DFT results

When TaV5 [C2/m] is calculated with r2SCAN+D3(BJ), the N(E) within ~0.4 eV of EF is 1.507 states/eV per atom.
We ran vdW-DF2 on Mo2WRu3Ni6 [C2/m] (-3.6% biaxial strain in the (001) plane) and found that its N(E) within ~0.4 eV of EF is 0.978 states/eV per atom, its strain energy per atom is 51.82 meV atom⁻¹ and its avg. in-plane stress (+ = tension) is -17.80 GPa.
We ran mBEEF on Ta3Nb2Bi [Cmmm] and found that its N(E) within ~0.4 eV of EF is 0.692 states/eV per atom.
When Ge2Si3C2 [R3m] (at 6 GPa) is calculated with LDA, the N(E) within ~0.4 eV of EF is 0.151 states/eV per atom.
When Y2MnRe3Al4C2 [Fmmm] (on the lattice of Y2MnFe3Al4C2) is calculated with rMS-RPBEl, the N(E) within ~0.4 eV of EF is 0.449 states/eV per atom, the electron spin polarization in an energy window around EF is 0.90 % and the maximum local spin moment is 1.408 μ_B.
We ran PBEsol on V3Pd2 [I4/mmm] (remark: doubtful: it relaxed to a cell whose proportions differ from the given one's by over 8%) and found that its N(E) within ~0.4 eV of EF is 0.884 states/eV per atom and its ω_max(Γ) of the simulation cell is 327.4 cm⁻¹.
When W3S8O [Cmmm] is calculated with GFN1-xTB (tight binding), the N(E) within ~0.4 eV of EF is 0.486 states/eV per atom.
When Hf10PbSi [C2/m] (on the lattice of Ti10PbSi) is calculated with BLYP, the N(E) within ~0.4 eV of EF is 0.841 states/eV per atom.
When Ti4Cr4C3N [I4mm] is calculated with rSCAN, the N(E) within ~0.4 eV of EF is 0.392 states/eV per atom.
When Y3Au3Ag3Al2Ga [Imm2] (+3.6% uniaxial strain along [001]) is calculated with PBEsol, the N(E) within ~0.4 eV of EF is 0.373 states/eV per atom, the strain energy per atom is 3.039 meV atom⁻¹ and the uniaxial tensile stress (negative in compression) is 1.303 GPa.
We ran HSE06 on RbK2WS4 [I-42m] and found that its N(E) within ~0.4 eV of EF is 0.511 states/eV per atom and its ω_max(Γ) of the simulation cell is 439.2 cm⁻¹.
When Y6Mg2AlIn3 [I4mm] is calculated with LDA, the N(E) within ~0.4 eV of EF is 0.721 states/eV per atom.
We ran WC on AgSO4 [P-1] (-1.5% biaxial strain in the (010) plane) and found that its N(E) within ~0.4 eV of EF is 0.337 states/eV per atom, its strain energy per atom is 0.999 meV atom⁻¹ and its avg. in-plane stress (+ = tension) is -0.737 GPa.
We ran HSE06 on SrPtGaSn2 [Fmm2] and found that its N(E) within ~0.4 eV of EF is 0.290 states/eV per atom and its ω_max(Γ) of the simulation cell is 213.9 cm⁻¹.
When Ti4Ru [R-3m] is calculated with HSE06, the N(E) within ~0.4 eV of EF is 0.555 states/eV per atom, the G_VRH is 82.50 GPa, the polycrystalline Young's modulus (Hill) is 210.4 GPa, the elastic stiffness c11 is 256.9 GPa, the elastic stiffness c12 is 102.4 GPa and the elastic stiffness c13 is 90.27 GPa.
When Ni2Cu3Al2 [C2/m] is calculated with r2SCAN, the N(E) within ~0.4 eV of EF is 0.392 states/eV per atom and the ω_max(Γ) of the simulation cell is 381.7 cm⁻¹.
We ran SG4 on Au4SnSiBi4 [Pm] and found that its N(E) within ~0.4 eV of EF is 0.456 states/eV per atom.
We ran PBEsol on SrCa3Mg6Ga2 [R3m] and found that its N(E) within ~0.4 eV of EF is 0.633 states/eV per atom, its G_VRH is 21.25 GPa, its polycrystalline Young's modulus (Hill) is 52.68 GPa, its ω_max(Γ) of the simulation cell is 302.8 cm⁻¹, its energy of mixing ΔE_mix (reference states: Ca2Mg3Ga and Sr2Mg3Ga, both in space group R-3m) is 2.425 meV atom⁻¹ and its Poisson's ratio (Voigt–Reuss–Hill average) is 0.240.
When W2Ru2GeSi7 [P4mm] is calculated with PBEsol, the N(E) within ~0.4 eV of EF is 0.414 states/eV per atom, the electron spin polarization in an energy window around EF is -6.43 %, the G_VRH is 120.5 GPa, the polycrystalline Young's modulus (Hill) is 305.0 GPa, the elastic stiffness c11 is 308.0 GPa and the elastic stiffness c12 is 197.2 GPa.
We ran r2SCAN on NiPdAu2Sb8 [I4/mmm] and found that its N(E) within ~0.4 eV of EF is 0.417 states/eV per atom.
We ran r2SCAN on Co8SiGe [P4/m] and found that its N(E) within ~0.4 eV of EF is 0.759 states/eV per atom, its electron spin polarization in an energy window around EF is -56.67 %, its ω_max(Γ) of the simulation cell is 313.9 cm⁻¹, its maximum local spin moment is 1.722 μ_B and its energy of mixing ΔE_mix (reference states: Co4Si and Co4Ge, both in space group I4/m) is 0.152 meV atom⁻¹.
We ran HSE06 on Nb2CoIr [P4/mmm] and found that its N(E) within ~0.4 eV of EF is 0.739 states/eV per atom, its ω_max(Γ) of the simulation cell is 268.8 cm⁻¹ and its energy of mixing ΔE_mix (reference states: NbIr and NbCo, both in space group P4/mmm) is 2.069 meV atom⁻¹.
We ran r2SCAN on Fe4Al3GaGe4 [I4mm] and found that its N(E) within ~0.4 eV of EF is 0.547 states/eV per atom, its ω_max(Γ) of the simulation cell is 371.3 cm⁻¹ and its energy of mixing ΔE_mix (reference states: FeAlGe and FeGaGe, both in space group P4/nmm) is -0.398 meV atom⁻¹.
We ran PBEsol on Ti3MoWAl [I4/mmm] and found that its N(E) within ~0.4 eV of EF is 1.003 states/eV per atom, its G_VRH is 57.72 GPa, its polycrystalline Young's modulus (Hill) is 154.5 GPa, its ω_max(Γ) of the simulation cell is 336.7 cm⁻¹, its energy of mixing ΔE_mix (reference states: Ti3Mo2Al and Ti3W2Al, both in space group P4/mmm) is 2.151 meV atom⁻¹ and its Poisson's ratio (Voigt–Reuss–Hill average) is 0.338.
When BaLa2Pt3Sn3 [R32] is calculated with HSE06, the N(E) within ~0.4 eV of EF is 0.487 states/eV per atom and the ω_max(Γ) of the simulation cell is 183.8 cm⁻¹.
When ordered Ta0.5Nb0.5Pt5 [C2/m] is calculated with r2SCAN+SOC, the N(E) within ~0.4 eV of EF is 0.695 states/eV per atom.
When Zr8LiPdAg2 [I4/mmm] (+4.5% shear strain between [100] and [001]) is calculated with r2SCAN+D3(BJ)-ATM, the N(E) within ~0.4 eV of EF is 0.671 states/eV per atom, the strain energy per atom is 7.904 meV atom⁻¹ and the shear stress component is 2.774 GPa.
We ran LDA on FeIr3 [P4/mmm] and found that its N(E) within ~0.4 eV of EF is 1.125 states/eV per atom and its maximum local spin moment is 1.204 μ_B.
We ran LAK on Ca6AlPbO2 [Fm-3m] and found that its N(E) within ~0.4 eV of EF is 0.456 states/eV per atom.
We ran MS1 on Cr8Al3B [P422] and found that its N(E) within ~0.4 eV of EF is 0.818 states/eV per atom.
We ran MS0 on B2 ScZn [Pm-3m] and found that its N(E) within ~0.4 eV of EF is 0.730 states/eV per atom.
We ran PBEsol on Ca4Ag3AuAs4 [Imm2] (on the lattice of Ca4Ag3AuP4) and found that its N(E) within ~0.4 eV of EF is 0.212 states/eV per atom.